First-principles data

TiTaFe2 in P4/mmm by r2SCAN -> intensity reflection coefficient at 450 nm 52 %, intensity reflection coefficient at 550 nm 52 %, intensity reflection coefficient at 633 nm 56 %, intensity reflection coefficient at 650 nm 56 %
Sn2SbSe in P4mm by r2SCAN+rVV10 -> intensity reflection coefficient at 450 nm 65 %, intensity reflection coefficient at 550 nm 67 %, intensity reflection coefficient at 633 nm 70 %, intensity reflection coefficient at 650 nm 70 %
Li4Cu3AcF12 in Im-3 by r2SCAN+U -> intensity reflection coefficient at 450 nm 6 %, intensity reflection coefficient at 550 nm 6 %, intensity reflection coefficient at 633 nm 6 %, intensity reflection coefficient at 650 nm 6 %
Zr6Rh5Ir in Immm by r2SCAN -> intensity reflection coefficient at 450 nm 37 %, intensity reflection coefficient at 550 nm 41 %, intensity reflection coefficient at 633 nm 51 %, intensity reflection coefficient at 650 nm 53 %
YZr2Ni9 in P4/mmm by r2SCAN -> intensity reflection coefficient at 450 nm 60 %, intensity reflection coefficient at 550 nm 63 %, intensity reflection coefficient at 633 nm 64 %, intensity reflection coefficient at 650 nm 63 %
Nb4Al2C in Fd-3m by r2SCAN -> intensity reflection coefficient at 450 nm 52 %, intensity reflection coefficient at 550 nm 54 %, intensity reflection coefficient at 633 nm 57 %, intensity reflection coefficient at 650 nm 57 %
MgFe6Ge6 in P6/mmm by r2SCAN -> intensity reflection coefficient at 450 nm 48 %, intensity reflection coefficient at 550 nm 49 %, intensity reflection coefficient at 633 nm 53 %, intensity reflection coefficient at 650 nm 53 %
Hf4CAs2N in P-3m1 by r2SCAN -> intensity reflection coefficient at 450 nm 44 %, intensity reflection coefficient at 550 nm 46 %, intensity reflection coefficient at 633 nm 49 %, intensity reflection coefficient at 650 nm 50 %
Sc6GaTe3S2 in C2/m by r2SCAN -> intensity reflection coefficient at 450 nm 31 %, intensity reflection coefficient at 550 nm 34 %, intensity reflection coefficient at 633 nm 42 %, intensity reflection coefficient at 650 nm 43 %
Hf2NiIr3Si4 in P-4m2 by r2SCAN -> intensity reflection coefficient at 450 nm 46 %, intensity reflection coefficient at 550 nm 47 %, intensity reflection coefficient at 633 nm 51 %, intensity reflection coefficient at 650 nm 51 %
AuAl in P21/m by r2SCAN -> intensity reflection coefficient at 450 nm 62 %, intensity reflection coefficient at 550 nm 58 %, intensity reflection coefficient at 633 nm 61 %, intensity reflection coefficient at 650 nm 61 %
BaGa2As in Cm by r2SCAN+rVV10 -> intensity reflection coefficient at 450 nm 48 %, intensity reflection coefficient at 550 nm 48 %, intensity reflection coefficient at 633 nm 47 %, intensity reflection coefficient at 650 nm 47 %